According to r²SCAN, one F atom replacing one O atom in amorphous Ga-Zn oxide (Ga:Zn atomic ratio 1:2) (at an O site originally bonded to Ga at 1.86 Å, Ga at 1.88 Å, Zn at 1.96 Å, Fermi level at the conduction band minimum, against ½F2 and ½O2) (remark: a learned potential made the glass; not checked against measurements; one site in one model) has a defect formation energy E^f[X^q] for q = +1 of -0.45 eV and a defect formation energy E^f[X^q] for q = -1 of 0.93 eV. At the r2SCAN+rVV10//rev-vdW-DF2 level, the reaction Ru(dmbd)(CO)3* + O* → Ru(CH3C(CH)C(CH2)CH3)(CO)3* + OH* on Ru(10-15) precovered with 5.9 O per nm² (1.69 nm² cell, dmbd: 2,3-dimethylbutadiene) (remark: the same calculation in rev-vdW-DF2 missed its lab check on clean surfaces' barriers; the layer rearranges into a higher form than its reference, and a lower one may exist; the search may have missed a lower arrangement of the layer; only an estimate, as no saddle converged) shows a barrier height from the separately adsorbed reactants of 1.85 eV.